Computed values

Calculations on Y3Mg2Au3Cd (Amm2, orthorhombic) with r²SCAN yield an ε_2^inter(0.5 eV) of 72, an ε_2^inter(0.75 eV) of 47, an ε_2^inter(1 eV) of 29, an ε_2^inter(1.25 eV) of 22, an ε_2^inter(1.5 eV) of 18 and an ε_2^inter(2 eV) of 20.
With r²SCAN, we obtain for SrRhGa3 (P63/mmc) an ε_2^inter(3 eV) of 13 and an ε_2^inter(5 eV) of 6.5.
Calculations on NbRhZn (Imm2, orthorhombic) with r²SCAN yield an ε_2^inter(0.5 eV) of 46, an ε_2^inter(0.75 eV) of 37, an ε_2^inter(1 eV) of 37, an ε_2^inter(1.25 eV) of 33, an ε_2^inter(1.5 eV) of 21 and an ε_2^inter(2 eV) of 20.
With r²SCAN, we obtain for La3Pd4Ge4 (Immm, orthorhombic) an ε_2^inter(0.5 eV) of 65, an ε_2^inter(0.75 eV) of 47, an ε_2^inter(1 eV) of 27, an ε_2^inter(1.25 eV) of 20, an ε_2^inter(1.5 eV) of 14 and an ε_2^inter(2 eV) of 8.7.
Calculations on La2AgSb4 (P-4m2, tetragonal) with r²SCAN+rVV10 yield an ε_2^inter(0.5 eV) of 25, an ε_2^inter(0.75 eV) of 26, an ε_2^inter(1 eV) of 24, an ε_2^inter(1.25 eV) of 12, an ε_2^inter(1.5 eV) of 10 and an ε_2^inter(2 eV) of 8.0.
Calculations on La2Pt3Al4Si (P-4m2) with r²SCAN yield an ε_2^inter(0.5 eV) of 70, an ε_2^inter(0.75 eV) of 50, an ε_2^inter(1 eV) of 41, an ε_2^inter(1.25 eV) of 23, an ε_2^inter(1.5 eV) of 19 and an ε_2^inter(2 eV) of 17.
Calculations on BiSc4Te2Se (P2/m) with r²SCAN yield an ε_2^inter(0.5 eV) of 18, an ε_2^inter(0.75 eV) of 19, an ε_2^inter(1 eV) of 18, an ε_2^inter(1.25 eV) of 12, an ε_2^inter(1.5 eV) of 11 and an ε_2^inter(2 eV) of 7.9.
Calculations on ordered W0.5Mo0.5NiP2 (P-6m2, hexagonal) with r²SCAN yield an ε_2^inter(0.5 eV) of 30, an ε_2^inter(0.75 eV) of 34, an ε_2^inter(1 eV) of 25, an ε_2^inter(1.25 eV) of 20, an ε_2^inter(1.5 eV) of 18 and an ε_2^inter(2 eV) of 19.
Calculations on PrCr2Al20 (Fd-3m, cubic) with r²SCAN yield an ε_2^inter(3 eV) of 20 and an ε_2^inter(5 eV) of 7.0.
With r²SCAN+rVV10, we obtain for SrLa2Se3 (P-3m1, trigonal) an ε_2^inter(3 eV) of 1.7 and an ε_2^inter(5 eV) of 7.5.
Calculations on CaMo6S8 (R-3) with r²SCAN yield an ε_2^inter(3 eV) of 12 and an ε_2^inter(5 eV) of 11.
With r²SCAN+rVV10, we obtain for BaSr2GeO (P4/mmm, tetragonal) an ε_2^inter(3 eV) of 11 and an ε_2^inter(5 eV) of 3.8.